DFT results

Crystal	Case	Functional	Remark	Result
a bilayer of HfSSe (S-Hf-Se from the bottom) on SnS2 sliding from AbC AbC to AbC BcA stacking	sites lettered from the bottom, anions in capitals, strained to a common lattice	optB86b-vdW	not checked against measurements	lattice constant 3.669 Å; change in the electrostatic potential step (vacuum above minus below) 10.4 mV; switchable 2D polarization (half the magnitude of the change in the vertical dipole per area) 0.046 pC/m
bilayer of GaSe-type Ga2SSe (Se-Ga-Ga-S from the bottom) on ZrS2 sliding from AbC AbbA to AbC BccB stacking	stacking listed bottom to top, anions in uppercase, layers strained to a common in-plane lattice constant	DFT-LDA	not checked against measurements	lattice constant 3.614 Å; change in the electrostatic potential step (vacuum above minus below) -50.9 mV; switchable 2D polarization (half the magnitude of the change in the vertical dipole per area) 0.226 pC/m; sliding barrier (out of AbC AbbA stacking) 27.10 meV per unit cell; sliding barrier per area (out of AbC AbbA stacking) 2.396 meV/Å²; sliding barrier (out of AbC BccB stacking) 4.16 meV per unit cell
5-layer stack of H-MoTe2 in AbA BcB AbA CaC AbA stacking	anion positions in capital letters, lowest atomic plane first	rev-vdW-DF2	not checked against measurements	lattice constant (fixed at the lone layer's) 3.523 Å; electrostatic potential step (vacuum above minus below) 0.6 mV; out-of-plane 2D polarization (positive upward) 0.005 pC/m
bilayer of GaSe-type GaInSe2 (Se-Ga-In-Se from the bottom) sliding from AbbA BaaB to AbbA CbbC stacking	anion positions in capital letters, lowest atomic plane first	r2SCAN+rVV10	-	lattice constant (fixed at the lone layer's) 3.873 Å
bilayer of GaSe-type GaInS2 (S-In-Ga-S from the bottom) on SnS2 sliding from AbC AbbA to AbC BccB stacking	stacking listed bottom to top, anions in uppercase, layers strained to a common in-plane lattice constant	r2SCAN+rVV10	not checked against measurements	lattice constant 3.682 Å; biaxial strain of the SnS2 layer 0.74 %; biaxial strain of the GaSe-type GaInS2 (S-In-Ga-S from the bottom) layer -0.74 %; magnitude of the electrostatic potential step across a lone GaSe-type GaInS2 layer on this lattice 0.437 V; change in the electrostatic potential step (vacuum above minus below) -1.2 mV; switchable 2D polarization (half the magnitude of the change in the vertical dipole per area) 0.005 pC/m
a bilayer of PtSSe (S-Pt-Se from the bottom) on PtSe2 sliding from AbC AcB to AbC BaC stacking	sites lettered from the bottom, anions in capitals, strained to a common lattice	optB86b-vdW	not checked against measurements	lattice constant 3.666 Å; change in the electrostatic potential step (vacuum above minus below) -180.1 mV; switchable 2D polarization (half the magnitude of the change in the vertical dipole per area) 0.797 pC/m
bilayer of α-In2Se3-type Al2Se3 (fourfold side down) on α-In2Se3-type Al2Se3 (fourfold side up) sliding from AcBbA BaAcB to AcBbA CbBaC stacking	anion positions in capital letters, lowest atomic plane first	DFT-LDA	not checked against measurements	lattice constant (fixed at the lone layer's) 3.711 Å; peak interlayer shear stress (out of AcBbA CbBaC stacking) 271 MPa